DFT results

With optB88-vdW on rev-vdW-DF2 geometries, we obtain for an ordered monolayer of the carboxylic acid C12H25NO2 (R-COOH → RCOO* + H*, R = 11-aminoundecyl, H* on a surface anion) on clean wz-ZnO(101̄0) surface (3.98 molecules per nm², 2 per cell) (remark: not checked against measurements) a ΔE_rxn per molecule (vs uncoated surface + gas, negative if favourable) of -3.48 eV.

Calculations on an ordered monolayer of the thiol C6H6S (R-SH → RS* + ½ H2, R = phenyl) on clean Pd(111) single-crystal surface (4.36 molecules per nm², 2 per cell) with BEEF-vdW on rev-vdW-DF2 geometries (remark: not checked against measurements; r2SCAN+rVV10's magnetism here may be an artefact) yield a ΔE_rxn per molecule (vs uncoated surface + gas, negative if favourable) of -1.06 eV and a bare-surface work function Φ_0 of 5.47 eV.

With BEEF-vdW on rev-vdW-DF2 geometries, we obtain for an ordered monolayer of the carboxylic acid C11H5F17O2 (R-COOH → RCOO* + H*, R = 1H,1H,2H,2H-perfluorodecyl, H* on a surface anion) on unfunctionalized GaN(101̄0) (2.43 molecules per nm², 2 per cell) (remark: not checked against measurements) a ΔE_rxn per molecule (vs uncoated surface + gas, negative if favourable) of -4.03 eV.

With BEEF-vdW on rev-vdW-DF2 geometries, we obtain for an ordered monolayer of the carboxylic acid C11H5F17O2 (R-COOH → RCOO* + ½ H2, R = 1H,1H,2H,2H-perfluorodecyl) on clean Ir(111) single-crystal surface (2.62 molecules per nm², 1 per cell) (remark: not checked against measurements; a thicker slab probably binds a little more strongly) a ΔE_rxn per molecule (vs uncoated surface + gas, negative if favourable) of -1.29 eV.

With BEEF-vdW on rev-vdW-DF2 geometries, we obtain for an ordered monolayer of the phosphonic acid C11H23O3P (R-PO(OH)2 → RPO3H* + H*, R = undec-10-enyl, H* on a surface anion) on bare TiO₂(110) in the rutile structure (3.49 molecules per nm², 2 per cell) (remark: not checked against measurements; sensitive to the slab's thickness; protons moved, so the layer isn't quite the equation's product) a ΔE_rxn per molecule (vs uncoated surface + gas, negative if favourable) of -2.38 eV.

With BEEF-vdW on rev-vdW-DF2 geometries, we obtain for an ordered monolayer of the thiol C11H24OS (R-SH → RS* + H*, R = 11-hydroxyundecyl, H* on a surface anion) on unfunctionalized AlN(101̄0) (4.32 molecules per nm², 2 per cell) (remark: not checked against measurements) a ΔE_rxn per molecule (vs uncoated surface + gas, negative if favourable) of -3.49 eV.

Calculations on an ordered monolayer of the sulfonic acid C8H18O3S (R-SO3H → RSO3* + ½ H2, R = octyl) on clean Ta(110) single-crystal surface (5.21 molecules per nm², 2 per cell) with optB88-vdW on rev-vdW-DF2 geometries (remark: not checked against measurements) yield a ΔE_rxn per molecule (vs uncoated surface + gas, negative if favourable) of -3.41 eV.

Calculations on an ordered monolayer of the amine C12H27N (R-NH2 → RNH2*, R = dodecyl) on bare RuAl(110) (3.99 molecules per nm², 1 per cell) with r²SCAN+rVV10 on rev-vdW-DF2 geometries (remark: not checked against measurements; r2SCAN+rVV10's magnetism here may be an artefact) yield a ΔE_rxn per molecule (vs uncoated surface + gas, negative if favourable) of -2.10 eV and a bare-surface work function Φ_0 of 4.81 eV.